{"compound": "Be2N3Nb", "space_group": "Cc", "method": "DFT (r2SCAN)", "formation enthalpy [eV atom⁻¹]": -1.14}
{"compound": "CrNiO3", "space_group": "R3c", "method": "r2SCAN+rVV10", "formation enthalpy [eV atom⁻¹]": -1.82}
{"compound": "B12Pa", "space_group": "Fm-3m", "method": "DFT-PBE", "formation enthalpy [eV atom⁻¹]": -0.30}
{"compound": "O6Ra2TcTi", "space_group": "Amm2", "method": "r2SCAN+U", "formation enthalpy [eV atom⁻¹]": -2.84}